Computed values

We ran SevenNet-0 (machine-learned potential) on CsRu₂As₂ in I4/mmm, #139 and found that its shear modulus (Hill average) is 15.63 GPa, its Young's modulus (Hill average) is 41.15 GPa, its elastic constant C11 is 79.10 GPa, its elastic constant C12 is 42.02 GPa, its elastic constant C13 is 20.69 GPa and its elastic constant C33 is 40.90 GPa.
We ran BEEF-vdW on Cs₃TlCd₂Ti₂O₈ in P4̄, #81 and found that its formation energy is -2.02 eV/atom.
We ran AM05 on the Li_{Ru} defect in marcasite-type ruthenium dinitride (1 in 8) and found that its density of states within about 0.4 eV of the Fermi level is 0.453 states/eV per atom.
We ran r²SCAN on the neutral V_{Mo} defect in NbMoNi₂Al₄ in P4̄m2, #115 (32-atom cell, from the pure elements) and found that its formation energy is 0.81 eV.
We ran r²SCAN on BaSr₃Pt₈Ge₂Sb₆ in Fmm2, #42 and found that its density is 10.37 g/cm³, its mean distance to the nearest neighbour is 2.815 Å, its lattice constant a is 9.299 Å, its lattice constant b is 9.311 Å, its lattice constant c is 20.99 Å and its mean distance from Ba to its 18 nearest neighbours is 3.586 Å.
We ran HSE06 on Cu₃AlTe₄ in I4̄2m, #121 and found that its density of states within about 0.4 eV of the Fermi level is 0.494 states/eV per atom.
When K₂HgSnSe₄(100) surface in I4̄2m, #121 (12.0 Å film) is calculated with MS1, the electron affinity is 3.61 eV.
When the neutral V_{P} defect in InGaAl₂P₄ in I4̄2m, #121 (40-atom cell, from the pure elements) is calculated with MS-B86bl (remark: doubtful: it includes the strain energy of another functional's geometry), the formation energy is 3.71 eV.
When the S_{I} defect in a sheet of Au₂BrI (1 in 9) is calculated with vdW-DF-cx (remark: doubtful), the work function is 4.72 eV.
When the (10-10) surface of Mg3VRh4 in R-3m (3.7 Å film) is calculated with rev-vdW-DF2 (remark: doubtful: it includes the strain energy of another functional's geometry), the surface energy is 1.90 J/m2.
When the neutral V_{W} defect (next to 3 S and 3 Se) in a sheet of W₂SnS₄Se₂ (27-atom cell) is calculated with PBEsol, the height between the outermost atoms is 3.727 Å, the mean outward shift of the defect site's first shell of neighbours is 0.120 Å and the largest shift of a host atom is 0.682 Å.
We ran r²SCAN on a thin (112̄0)-oriented layer of KRhF₆ (about 8 Å thick) and found that its ionization potential is 8.21 eV.
When B₄P₃As in I4̄2m, #121 is calculated with GFN1-xTB (tight binding), the volume is 12.2 Å³/atom.
When ReSeTe(001) surface in F4̄3m, #216 (10.2 Å film) is calculated with r²SCAN, the calculated band gap is 0.00 eV.
We ran HSE12 on TaGe(001) surface in P2₁3, #198 (7.6 Å film) (remark: doubtful: it includes the strain energy of another functional's geometry) and found that its surface energy is 2.18 J/m2.
We ran PBEsol on the neutral V_{Y} defect in La₂YLuO₆ in P2₁/c, #14 (40-atom cell, from the pure elements) and found that its formation energy is 13.00 eV.
When the Hf_{Ti} defect in Ti₃Cr₂Si₃ in P6₃/mcm, #193 (1 in 12) is calculated with r²SCAN, the lattice constant a is 7.223 Å, the lattice constant c is 4.819 Å, the mean distance from the doped site to its 15 nearest neighbours is 2.908 Å and the change in volume per atom is 1.075 %.
We ran r²SCAN on calcium nitride chloride in P6₃/mmc, #194 and found that its lattice constant a is 3.641 Å and its lattice constant c is 13.22 Å.
We ran HSE06 on the neutral V_{Bi} defect in SrGaBi in Pnma, #62 (24-atom cell, from the pure elements) (remark: doubtful: it includes the strain energy of another functional's geometry) and found that its formation energy is 1.80 eV.
When MnAl₅ in P2₁/m, #11 is calculated with MS-PBEl, the density of states within about 0.4 eV of the Fermi level is 0.482 states/eV per atom.
We ran PET-OMat-S (machine-learned potential) on the neutral V_{Ta} defect (13-fold site) in a sheet of Ta₂Se (54-atom cell, Se-rich) and found that its formation energy is 0.21 eV.
We ran HISS on HfZr₅In₆ in Immm, #71 and found that its calculated band gap is 0.00 eV.
We ran rVV10 on a 2D slab of RaGa₂Br₆ in R3, #146 (2 layers) (remark: doubtful) and found that its ionization potential is 6.84 eV.
When Ir₅Pt(010) surface in Cmmm, #65 (11.6 Å film) is calculated with r²SCAN (remark: doubtful), the density of states within about 0.2 eV of the Fermi level is 1.198 states/eV per atom.
We ran PET-OMat-S (machine-learned potential) on Cs₃RbAg₂Bi₂ in Pm, #6 and found that its bulk modulus is 12 GPa.
When a vanadium-for-rhenium substitution in Ba₂CaReO₆ in I4/m, #87 (1 in 4) is calculated with PBEsol, the lattice constant a is 5.851 Å, the lattice constant c is 8.323 Å, the mean distance from the doped site to its 6 nearest neighbours is 1.898 Å and the change in volume per atom is -0.798 %.
When ScInGaAlO₆ in R3, #146 is calculated with DD-RSH-CAM, the calculated band gap is 5.54 eV.
We ran r²SCAN on the neutral Mgᵢ defect in Mg₂Cd₅ZnS₈ in Cm, #8 (32-atom cell, from the pure elements) and found that its formation energy is 1.59 eV.
We ran PBEsol on a neutral Al-on-Mg antisite in MgNi2Al in Fm-3m (32-atom cell) and found that its density of states within about 0.4 eV of the Fermi level is 0.544 states/eV per atom.
We ran PBEsol on Mn substituting for Cr (next to 8 Cr) in V3Cr4 in R-3 (1 in 16) and found that its density of states within about 0.4 eV of the Fermi level is 0.779 states/eV per atom.
When the Ni_{Zn} defect (site 1 of 4) in CdZn₇O₈ in Amm2, #38 (1 in 14) is calculated with r²SCAN, the lattice constant a is 6.653 Å, the lattice constant b is 7.738 Å, the lattice constant c is 7.947 Å, the mean distance from the doped site to its 4 nearest neighbours is 1.970 Å and the change in volume per atom is -0.374 %.
We ran PET-OMAD-S (machine-learned potential) on Sn6SiGe3 in Imm2 and found that its longitudinal speed of sound in a polycrystal is 3.766 km/s, its transverse speed of sound in a polycrystal is 2.006 km/s and its elastic Debye temperature is 217.1 K.